At the r2SCAN level, a (001)-oriented surface of monoclinic InHBr [C2/m] (8.9 Å film) shows a conduction band minimum below the vacuum level of 2.60 eV.
According to SevenNet-0 (machine-learned potential), a (001)-oriented surface of orthorhombic TaMoB [Cmcm] (6.3 Å film) has an E$_{surf}$ of 2.75 J m⁻².
At the WC level, eulytine (bismuth orthosilicate) (remark: doubtful: it includes the strain energy of another functional's geometry) shows an enthalpy of formation of -2.06 eV/atom.
According to r2SCAN, a (100)-oriented surface of orthorhombic SrIn$_{2}$Bi [Pmmn] (4.9 Å film) has a workfunction of 3.96 eV.
At the SOGGA level, tetragonal SrZn$_{2}$InGa [I4mm] shows a near-Fermi-level density of states (DOS, window half-width ≈ 0.4 eV) of 0.365 states/eV per atom.
According to HSE06, tetragonal NbMnPt$_{14}$ [P4/mmm] has a near-Fermi-level density of states (DOS, window half-width ≈ 0.4 eV) of 0.642 states/eV per atom, a degree of spin polarisation around E$_{F}$ of -13.03 % and a maximum local spin moment of 4.354 Bohr magnetons.
At the PET-OMat-S (machine-learned potential) level, a scandium-for-calcium substitution (site 1 of 2) in orthorhombic Ca$_{3}$MnN$_{4}$ [Pmn2$_{1}$] (1 in 12) shows a substitutional energy of -1.25 eV.
At the TASK level, a gold-for-copper substitution in tetragonal MgScCu$_{2}$ [P4/mmm] (1 in 16) shows a near-Fermi-level density of states (DOS, window half-width ≈ 0.4 eV) of 0.447 states/eV per atom.
At the LDA level, a (110)-oriented surface of tetragonal Ti$_{2}$NbZn$_{3}$ [P4/mmm] (6.0 Å film) shows a near-Fermi-level density of states (DOS, window half-width ≈ 0.2 eV) of 1.363 states/eV per atom.
According to HSE06, orthorhombic ScMo$_{2}$Al$_{3}$In [Fmm2] has a bulk elastic modulus of 142 GPa.
At the MACE-MPA-0 (machine-learned potential) level, a bismuth-for-antimony substitution in trigonal Sn$_{2}$Sb$_{2}$Te$_{5}$ [P$\bar{3}$m1] (1 in 8) (remark: doubtful: it includes the strain energy of another functional's geometry) shows a substitutional energy of -0.29 eV.
At the PBEsol level, a (110)-oriented surface of cubic TiMnPtAl [F$\bar{4}$3m] (4.2 Å film) (remark: doubtful) shows a maximum local spin moment of 2.772 Bohr magnetons.
According to PBEsol, Hg substituting for Au in L10 AuCu [P4/mmm] (1 in 16) (remark: doubtful: two programs disagree under PBEsol) has a substitutional energy of 0.43 eV.
According to PBEsol, a (100)-oriented surface of monoclinic CoAg$_{3}$Cu$_{2}$ [C2/m] (12.3 Å film) has an E$_{surf}$ of 1.40 J m⁻².
According to optB88-vdW, NbMo2Se6 [Cm] has a near-Fermi-level density of states (DOS, window half-width ≈ 0.4 eV) of 0.418 states/eV per atom.
According to r2SCAN, a (11$\bar{2}$0)-oriented surface of rhombohedral YScCSe [R3m] (3.6 Å film) has an ionization potential of 3.84 eV.